Computed values

crystal, space group, case, functional, remark, result
the aqueous cleavage of the Si-F bond of Si(OSiH3)3-F (a cluster model of fluorinated SiO2) by NH3, -, "3 further explicit waters, etchant at 1 mol/L, associative path", PBE0-D3(BJ)/SMD//B3LYP-D4, this method missed its lab check, Gibbs free energy of association of the separated reactants into the reactant complex at 25 °C 38.8 kJ/mol; Gibbs free energy of the first transition state (Si-N bond formation) relative to the separated reactants at 25 °C 62.2 kJ/mol; Gibbs free energy of the intermediate (adduct) relative to the separated reactants at 25 °C 30.8 kJ/mol; Gibbs free energy change ΔG on going from the separated reactants to the second TS (Si–F scission) at 25 °C 91.6 kJ/mol; Gibbs free energy of the product complex relative to the separated reactants at 25 °C 63.5 kJ/mol
CH3NH/Cu(111), -, -, r2SCAN+rVV10//rev-vdW-DF2, the same calculation in rev-vdW-DF2 missed its lab check, "formation energy taking CH4(g), NH3(g) and H2(g) as reference states 0.96 eV"
alpha-quartz SiO2, P3221, "Sn substitutional on Si neighboring an interstitial H atom (Sn(Si)–H(i)), charge 0, spin 1/2, about C1 symmetry, nucleus: H with 1 O at 0.97 Å, part of the defect, 2.72 Å from the atom with the most spin", r2SCAN on HSE06 geometries, -, A_iso(¹H) 0.38 MHz; axial component b of the ¹H hyperfine tensor (with A∥ = a + 2b) 1.60 MHz; net spin within the atom's Voronoi cell 0.001 electrons
the reaction CH2CH(O)CH2NC* → CH2CHCH2NC* + O* on Ni-terminated δ-Ni2Si(100) (axes b < a < c), -, -, harmonic transition-state theory on RPBE//rev-vdW-DF2, -, "log10 of the forward rate coefficient in s⁻¹ at 200 °C 7.8; log10 of the forward rate coefficient in s⁻¹ at 300 °C 8.8; log10 of the forward rate coefficient in s⁻¹ at 400 °C 9.5; log10 of the site-normalized backward rate constant in s⁻¹ at unit coverages, 300 °C 1.3"
wurtzite GaN, -, "Si substitutional on Ga (SiGa), charge +1, atom: N with 1 Si at 1.78 Å and 3 Ga at 2.01 to 2.02 Å, 1.8 Å from the defect", PBEsol ΔSCF on r2SCAN geometries, such values missed their lab check, N 1s core-level binding energy shift from the defect-free crystal 0.83 eV
*SiH2Cl2 → *SiHCl2 + *H over Mo(111), -, -, harmonic transition-state theory on RPBE//rev-vdW-DF2, it probably has a faster way to split, "log10 of the forward rate coefficient in s⁻¹ at 200 °C 12.6; log10 of the forward rate coefficient in s⁻¹ at 300 °C 12.7; log10 of the forward rate coefficient in s⁻¹ at 400 °C 12.8; log10 of the site-normalized backward rate constant in s⁻¹ at unit coverages, 300 °C 5.5; log10 of the probability of reaction per surface impingement from the gas at 300 °C 0.0"
"slab model of the monoclinic Hf0.5Zr0.5O2 (010) surface (P21/c, free-standing, 6 cation layers)", -, "Hf and Zr in alternate planes, with 1 HF taken up on each face per 27 Å² cell", r2SCAN on r2SCAN+rVV10 geometries, not checked against measurements; sensitive to the arrangement of H, magnitude of the vacuum-level offset between the two faces 0.00 eV
CH2CCH2 on Al-terminated RuAl(100), -, -, rev-vdW-DF2, -, shortest C–Al bond length between adsorbate and surface 2.06 Å; d_C–H of the adsorbed species 1.10 Å; C–C bond length in the adsorbate 1.42 Å
aqueous [Cu(C2H7O7P2)(H2O)4]⁺, -, "octahedral, doublet, ligand bound by 1 alcohol OH and 1 phosphoryl O, protonated at coordinated alcohol O and phosphoryl O ×3; ligand, in any protonation state: 1-hydroxyethane-1,1-diphosphonate", ωB97M-V/SMD//B3LYP-D4 with 12 explicit outer waters, a structure keeps a stray imaginary mode, Σq_IAO(outer H2O) 0.51 e
"NH2/NH-terminated amorphous Si3N4 (4.3 NH2/nm², 4.3 NH/nm²)", -, "reaction N-H* + Ru(EtCp)(NC4H4) → N-Ru(EtCp)* + pyrrole (Ru(EtCp)(NC4H4) = (ethylcyclopentadienyl)(pyrrolyl)ruthenium) at a full inhibitor layer of acetylacetone (enol) (bound by Hacac + NH2* → C5H7O2* + NH3; 3.4 per nm²), 1.16 nm² cell, gas at 10 Pa", transition-state theory on r2SCAN+rVV10, "not checked against measurements; from a constrained structure, not a true saddle; its edge-sharing tetrahedra may be unusually reactive; one patch of a glass that a learned potential made; the final products' energy is unknown; the slab has a lower form; with estimated vibrations", "log10 of net reaction events per site per second at 150 °C, disregarding competing reactions -63.3; log10 of net reaction events per site per second at 250 °C, disregarding competing reactions -51.6; log10 of net reaction events per site per second at 350 °C, disregarding competing reactions -43.6"
splitting of a free HfF2 molecule into neutral HfF and F fragments, -, -, ωB97M-V//ωB97X-D3(BJ), not checked against measurements; the spin-orbit correction may lower a closed shell slightly too much, D_0 6.71 eV
bare (111)-oriented rhodium surface, -, "C atom (in C6H5CoO; bonded to H, 2 C and Co; one of 5 alike) of the adsorbed product of the step CoCp(CO)2 → Co(C5H5)(CO)* + CO*, coverage 1.01 per nm²", r2SCAN on r2SCAN+rVV10 geometries, "the product may have lower forms; a charge-transfer final state, so the main line may lie higher", "C Bader charge (core-hole state, incl. hole charge) -1.23 e; screening electrons gained by the adsorbate with the core hole (Bader count, which overstates charge transfer) 0.84"
O vacancy near where Al2O3 meets the cation-terminated (001) face of In0.5Ga0.5As, -, "3.3 Å into the amorphous Al2O3 from interface 2, the lower cation-terminated (001) face of In0.5Ga0.5As against Al2O3, at a site bonded to 3 Al, Fermi level at the VBM of In0.5Ga0.5As, against O2 molecules", HSE06 hybrid DFT, one site in one model; not checked against measurements, formation energy of the defect with charge q = +1 6.18 eV; formation energy of the defect with charge q = 0 6.55 eV
gaseous CH3C(O)OC(CH3)2, -, -, ωB97M-V//ωB97X-D3(BJ), not checked against measurements, adiabatic IE 6.20 eV
"cubic SiC (3C, F-43m) with 6.25% of the silicon atoms replaced by phosphorus (3.0×10²¹ cm⁻³)", -, "periodic array of neutral dopants, at the undoped r2SCAN lattice, no spin-orbit coupling", HSE06 on r2SCAN geometries, this method missed its lab check, Fermi energy referenced to the VBM 3.132 eV; optical effective mass of electrons m*_opt 0.404 mₑ; ω_p (unscreened) 3.21 eV
amorphous In-Ga oxide (In:Ga = 1:1), -, "Ga atom (bonded to 4 O; 3.38 Å from the defect) at interstitial H (charge +1; as a hydroxyl; nearest metals In at 2.7 Å, In at 2.7 Å, Ga at 2.8 Å, In at 2.8 Å and In at 2.9 Å)", HSE06 on r2SCAN geometries, such values missed their lab check; a learned potential made the glass; includes a lasting rearrangement of the glass, ⁷¹Ga QCC (C_Q) 27.0 MHz